DFT results

According to r²SCAN, the point defect Cd_In in InCuFe2Se4 (I-42m) (1 out of 4) has a lattice parameter along the a axis of 5.670 Å, a length of lattice vector c of 11.64 Å, a doped-site bond distance d_avg, averaged over the 4 nearest neighbours of 2.630 Å and a lattice volume change on a per-atom basis of -0.382 %.
According to HSE06, NbWV2O8 (Cm) has a DOS near EF (about ±0.4 eV) of 0.108 states/eV per atom, an electron spin polarization in an energy window around EF of 80.18 % and a largest local magnetic moment (spin contribution) of 1.814 μ_B.
At the PBEsol level, the neutral point defect V_Ti (5-fold site) in Ti5As3 (P63/mcm) (supercell of 32 atoms, under titanium-rich conditions) shows a defect formation energy of 1.6 eV.
According to SevenNet-0 (machine-learned potential), the neutral point defect P_Pd in PdMoP2 (P63/mmc) (pure-element reservoirs, 32-atom supercell) has a defect formation energy of 0.9 eV.
According to WC, the (110) surface of L10 FeNi (P4/mmm) (3.5 Å film) has a DOS near EF (about ±0.2 eV) of 0.980 states/eV per atom, an electron spin polarization in an energy window around EF of -68.74 % and a largest local magnetic moment (spin contribution) of 2.945 μ_B.
At the r²SCAN+rVV10 level, the point defect Mo_Cr in CrPO5 (Cc) (1 out of 4) (remark: doubtful) shows a calculated largest energy gap near the Fermi level of 0.776 eV.
According to HISS, the (110) surface of Sr2Mn2SnO8 (C2/m) (5.2 Å thick layer) has a VBM depth below vacuum of 6.6 eV.
At the HSE06 level, the point defect Pt_V in paramontroseite vanadium(IV) oxide (1 out of 8) (remark: doubtful: it includes the strain energy of another functional's geometry) shows a substitution energy of 6.2 eV.
At the PBEsol level, TaWMo4RuIr (Pmm2) shows a B0 of 295 GPa.
According to r²SCAN, the (110) surface of Ti4TaRu5 (P4/mmm) (4.3 Å thick layer) has a mean nearest-neighbour (NN) spacing of 2.512 Å, an extent of the slab's atomic coordinates along the surface normal of 2.168 Å and a shortest interatomic contact of 2.488 Å.
According to rev-vdW-DF2, V2Ir3Al (P4/mmm) has a DOS near EF (about ±0.4 eV) of 0.775 states/eV per atom.
According to PBEsol, the (110) surface of Y2ScInN4 (Pmm2) (8.4 Å thick layer) has a calculated band gap of 0.2 eV.
At the optB88-vdW level, the neutral point defect V_Pd in Mg2Pd (I41/amd) (cell size N_atoms = 48) shows a DOS near EF (about ±0.4 eV) of 0.383 states/eV per atom.
According to r²SCAN, the (101) surface of LaRu2P2 (I4/mmm) (3.8 Å thick layer) has a DOS near EF (about ±0.2 eV) of 0.986 states/eV per atom.
At the r²SCAN+D3(BJ)-ATM level, Nb2Te3 (P21/m) (remark: doubtful: it includes the strain energy of another functional's geometry) shows a formation energy per atom of -0.5 eV atom⁻¹.
According to r²SCAN, F substituting for B (site 3 of 3) in hP12-WB2 (P63/mmc) (1 in 32) has a lattice parameter along the a axis of 3.027 Å, a length of lattice vector c of 13.99 Å, a doped-site bond distance d_avg, averaged over the 3 nearest neighbours of 2.102 Å and a lattice volume change on a per-atom basis of 1.279 %.